{"compound": "interstitial O near the interface of SiO2 on the polar faces of 4H-SiC", "system": "0.6 Å into the amorphous SiO2 from interface 2, the C face, (000-1), of 4H-SiC against SiO2, bonded to 2 Si at charge 0, bonded to 2 Si at charge -2", "method": "DFT-HSE06", "remark": "one site in one model; shallow levels aren't counted; includes a wider rearrangement of the stack; its rebonding leaves an atom further out short of a bond; the defect moves or rebonds away from this site", "stable charge with the Fermi level at the VBM of 4H-SiC [e]": 0.00, "stable charge with the Fermi level at the CBM of 4H-SiC [e]": -2}